Simulation summary

At the rev-vdW-DF2 level, Ni2SiO4 in Fd-3m, no. 227 (remark: in its own antiferromagnetic order) shows a magnetic moment of 0.0 μB/atom.

At the HSEsol level, wolframite NiWO4 shows a calculated band gap of 3.9 eV. When it is measured, the band gap is 2.97 eV (wolframite).